formula; space group; method; net spin moment [μB/atom]
HfTa₈Pt₈AuGa₉; P31m; DFT (r2SCAN); 0.00